NZr (space group Fm-3m, no. 225), under [110] uniaxial compressive stress
functional: r2SCAN meta-GGA
compressive load per unit instantaneous area at 12% axial shortening: 57.4 GPa
compressive load per unit instantaneous area at 14% axial shortening: 69.6 GPa
compressive load per unit instantaneous area at 16% axial shortening: 81.8 GPa
compressive load per unit instantaneous area at 18% axial shortening: 92.1 GPa
compressive load per unit instantaneous area at 20% axial shortening: 104.6 GPa

GeTe (space group R3m), polar rhombohedral structure, in compression along [0001], other stresses relaxed
functional: DFT (PBEsol)
remark: the structure may change to another form before the highest stress; past the first instability in r2SCAN
compressive load per unit instantaneous area at 14% axial shortening: 4.82 GPa
compressive load per unit instantaneous area at 16% axial shortening: 4.87 GPa
compressive load per unit instantaneous area at 18% axial shortening: 4.92 GPa
compressive load per unit instantaneous area at 20% axial shortening: 5.11 GPa
compressive load per unit instantaneous area at 22% axial shortening: 5.33 GPa
compressive load per unit instantaneous area at 24% axial shortening: 5.68 GPa